DFT-r2SCAN predicts that Pd12SiBi3 (P4/mmm) has a plasma frequency of 3.48 eV, a rms Fermi velocity of 3.18 ×10⁵ m/s, a resistivity times mean free path of 15.2 ×10⁻¹⁶ Ω m², a lowest plasma frequency of 3.04 eV, a highest plasma frequency of 3.68 eV and a resistivity times mean free path along best axis of 13.6 ×10⁻¹⁶ Ω m². DFT-r2SCAN predicts that tetragonal Au5GeSb4 (I4/mmm) (remark: metallic, and in good metals electrons carry most of the heat) has a bulk over shear modulus of 4.57, a longitudinal sound speed of 3.23 km/s, a transverse sound speed of 1.33 km/s, a mean sound speed of 1.50 km/s, a Debye temperature of 159 K and a minimum lattice thermal conductivity of 0.41 W/(m K). DFT-r2SCAN predicts that orthorhombic Cr3Mn3B4 (Amm2) has a formation energy of -0.33 eV/atom. DFT-r2SCAN gives tetragonal La2RuZn4 (P4/nmm) a volume of 19.9 Å³/atom. r²SCAN+rVV10 predicts that orthorhombic Ba3NbP3O (Pnma) has a bulk over shear modulus of 2.52, a longitudinal sound speed of 4.05 km/s, a transverse sound speed of 2.06 km/s, a mean sound speed of 2.31 km/s, a Debye temperature of 221 K and a minimum lattice thermal conductivity of 0.47 W/(m K). DFT-r2SCAN predicts that tetragonal Sr2Zn4InGe3 (P-4m2) has a states at the Fermi level per eV per atom of its element (Sr 4d) of 0.20, a states at the Fermi level per eV per atom of its element (Zn 3d) of 0.010, a states at the Fermi level per eV per atom of its element (In 5s) of 0.079, a states at the Fermi level per eV per atom of its element (In 5p) of 0.29, a states at the Fermi level per eV per atom of its element (Ge 4s) of 0.027 and a states at the Fermi level per eV per atom of its element (Ge 4p) of 0.28. DFT-HSE06 predicts that monoclinic Eu2Cr2O7 (C2/m) has a theoretical least direct gap of 1.07 eV. r²SCAN shifted to the HSE06 gap predicts that PbSeO4 (I41/a) has a refractive index at 589 nm (across c) of 2.07 and a refractive index at 589 nm (along c) of 2.05. When PbSeO4 (P21/c) is measured, the refractive index is 1.96 (at 589 nm, least principal value). When PbSeO4 (orthorhombic) is measured, the refractive index is 1.98 (at 589 nm, greatest principal value). DFT-r2SCAN predicts that tetragonal Sc5RhIn4 (P4/mmm) has a unscreened plasma energy of free electrons of 3.69 eV, a least unscreened plasma energy over polarisations of 3.17 eV, a lowest plasmon of 12.48 eV, a sunlight absorbed by an opaque piece of 47 %, a daylight through a 10 nm film of 27 % and a width of hyperbolic range of 0.00 eV. r²SCAN+rVV10 shifted to the HSE06 gap predicts that cubic Fr2TlInBr6 (Fm-3m) has a direct absorption at 589 nm of 0.00 per μm and an efficiency of an ideal solar cell 0.5 μm thick by direct absorption of 2.6 %. DFT-r2SCAN gives orthorhombic Sc3CoC4 (Immm) a states at the Fermi level of 0.26 per eV per atom. r²SCAN+rVV10 predicts that orthorhombic K2NiVSe4 (Fddd) has a formation energy of -1.01 eV/atom. DFT-r2SCAN gives PaVO5 (C2/c) a nearest neighbours (V–O) of 1.71 Å and a nearest neighbours (Pa–O) of 2.09 Å. DFT-r2SCAN gives tetragonal Ti2CrGa (P4/mmm) a shear modulus of 78.0 GPa, a Young's modulus of 197 GPa, a Poisson ratio of 0.26, a density of 6.09 g/cm³, a hydrostatic bulk modulus of 139 GPa and a universal anisotropy index of 0.19. DFT-r2SCAN gives hexagonal AgNb3Se6 (P63/mcm) a states at the Fermi level per eV per atom of its element (Ag 4d) of 0.10, a states at the Fermi level per eV per atom of its element (Nb 4d) of 1.28 and a states at the Fermi level per eV per atom of its element (Se 4p) of 0.14. DFT-r2SCAN gives tetragonal ErPd2Si2 (I4/mmm) a formation energy of -0.96 eV/atom.